Calculated properties

PbFe2I6 (space group C2/m) / r²SCAN+rVV10 (remark: without LO-TO splitting) / highest zone-center phonon frequency: 166 cm-1
Ti3Al3Si2C4 (space group P-3m1) / PET-OMat-S (machine-learned potential) / lowest optical phonon at the zone centre (negative if imaginary): 35.96 cm⁻¹
SrCaCd2 (space group Amm2) / HSE06 (remark: doubtful: it includes the strain energy of another functional's geometry) / formation energy: -0.28 eV/atom
Ba2ZrMnO6 (space group Fm-3m) / MS-B86bl (remark: not the ground state) / net magnetic moment: 0.30 μB/atom
Zr2N (space group P4_2/mnm) / PBEsol / volume: 15.7 Å³/atom
LiHg2AlSe4 (space group I-4) / PBEsol / volume: 25.5 Å³/atom
Ge4SSeTe2 (space group Pm) / r²SCAN+rVV10 (remark: without LO-TO splitting) / highest zone-center phonon frequency: 303 cm-1
Li2HgSiS3Te (space group Cm) / mBEEF (remark: doubtful) / mean electron effective mass: 0.25 m_e
GaAl3N4 (space group R-3m), +0.75% uniaxial strain along [1-100] / PBEsol / energy relative to the unstrained cell: 0.713 meV/atom / uniaxial stress, positive in tension: 3.675 GPa
Cd2HgZnS4 (space group R3m), +2% uniaxial strain along [1-100] / HLE17 / computed band gap: 1.50 eV
SrMgAuAg (space group R3m) / r2SCAN / phonon-limited resistivity at 300 K: 10.2 μΩ cm
SrScInO4 (space group Cmc2_1) / PBEsol / volume: 12.9 Å³/atom